First-principles data

formula  space group  theory  remark  energy relative to the F-43m ordering [meV per atom]
SnSiO4  Pmma  PBEsol+D3(BJ)  doubtful: it includes the strain energy of another functional's geometry  21.65
ordered Ta0.5Nb0.5W0.5Mo0.5  P-43m  HSE06  doubtful: it includes the strain energy of another functional's geometry  -3.509